Calculated properties

Compound	Case	Theory	Remark	Result
Gd on the Hf sublattice at the 180° domain boundary on (100) in polar orthorhombic Hf0.5Zr0.5O2 (Pca2_1, No. 29)	with the tetragonal pattern kept and the polar layers in register, cations ordered in planes that alternate along c, charge -1, defect at (0, 0, 0) of the non-polar parent's cell, one defect per 51 Å² of wall, wall moving with oxygen staying in its cation tetrahedron	r2SCAN+rVV10	not checked against measurements; depends on the cell's width	barrier for the same area of wall without the defect 0.281 eV
CH2CH* dissociation into CH2* and CH* on the Al/Rh-terminated RhAl(110) surface	-	RPBE//rev-vdW-DF2	the saddle has no imaginary mode on a rigid slab	activation barrier from the adsorbed reactant 1.68 eV
Si0.5Ge0.5(100), with OH on each dimer's Si and H on its Ge, on alternate sides of the row	reaction OH* + BuSH → SBu* + H2O (BuSH = butanethiol), 1.22 nm² cell	optB88-vdW//r2SCAN+rVV10	r2SCAN+rVV10 missed its lab check on barriers; one random arrangement of the alloy	activation barrier (from the adsorbed state) 1.35 eV; transition-state energy (relative to the separated reactants) 0.58 eV
an adatom of Hf on free-standing monolayer InSe	-	HSE06	the same atoms are lower as another defect; such sites, shapes and spins missed their lab check	net spin moment (charge +2) 0.0 μB; distance from the Hf atom to its nearest neighbour, Se (charge +2) 2.52 Å; height of the Hf atom above the sheet's outer atomic plane (charge +2) 0.76 Å; Bader charge of the Hf atom (charge +2) 1.74 e; net spin moment (charge +1) 1 μB; distance from the Hf atom to its nearest neighbour, Se (charge +1) 2.56 Å